## rhombohedral Sc2InGaO6 [R3, No. 146], In(Ga)^× defect, 40-atom cell, from the pure elements
DFT-r2SCAN results
E_f: 0.8 eV

## monoclinic BaTiO3 (barium titanate) [Pm, No. 6], V(Ba)^× defect, 30-atom cell, from the pure elements
DFT-PBEsol results
E_f: 9.0 eV

## beta-cobalt aluminide, V(Co)^× defect, 32-atom cell, Al-rich
DFT-PBE results
E_f: 0.1 eV

## monoclinic ScIn3Al2N6 [Cm, No. 8], N(i)^× defect, 36-atom cell, from the pure elements
PET-OMat-S+D3(BJ) (machine-learned potential) results
E_f: 2.6 eV

## orthorhombic HfSn3O8 [Pmmm, No. 47], V(O)^× defect (site 2 of 4), 24-atom cell, from the pure elements
DFT-PBE results
remark: doubtful: it includes the strain energy of another functional's geometry
E_f: 3.6 eV

## PbS [P63mc], neutral F interstitial, 36-atom cell, Pb-rich
DFT (LDA) results
remark: doubtful: it includes the strain energy of another functional's geometry
E_f: -2.5 eV

## WMoSe4 [P-3m1], neutral Se-on-W antisite, 36-atom cell, from the pure elements
PBE+D3(BJ) results
E_f: 4.7 eV

## Mo3Fe3N [Fd-3m], neutral Fe vacancy (12-fold site), 28-atom cell, from the pure elements
DFT-PBE results
remark: not the ground state; doubtful
E_f: 1.7 eV